compound & symmetry & case & theory & remark & result \\
\hline
triclinic CsSiTe3 & P-1, no. 2 & - & r²SCAN & without LO-TO splitting & maximum zone-center phonon frequency (no LO-TO splitting) 391 cm^-1 \\
orthorhombic BaEuRu2Ir2Ge4 & C222, no. 21 & - & MACE-MPA-0 (machine-learned potential) & - & atomic volume 20.3 Å³/atom \\
SnSi5 & I-4m2 & at 4.5 GPa & HSE & - & theoretical direct gap E_g,dir 0.864 eV \\
trigonal In2ZrF6 & P-3m1, no. 164 & - & MS2 & doubtful: it includes the strain energy of another functional's geometry & E_f -2.69 eV per atom \\
tetragonal CrC4 & P4/mnc, no. 128 & - & PET-OMat-S (machine-learned potential) & - & atomic volume 9.2 Å³/atom \\
YTiAl & P4/nmm & on the lattice of YHfAl & PBEsol+DMFT & - & max. long-lived d moment (PM state) 0.417 μB; largest equal-time local magnetic moment of any d shell 1.704 μB; quasiparticle mass enhancement 1/Z 1.207 \\
trigonal ZrV5O3 & P31m, no. 157 & on the lattice of ZrAg5O3 & optB88-vdW+SOC & doubtful: the run may have ended in a false, metastable or unconverged electronic or spin state & density of electronic states g(E) within roughly 0.2 eV on either side of the Fermi level 1.296 states/eV per atom; maximum local spin moment 1.864 μB \\
orthorhombic CaEu2La3Zn3In3 & Imm2, no. 44 & - & HSE12s & - & magnetic moment 1.20 μ_B/atom \\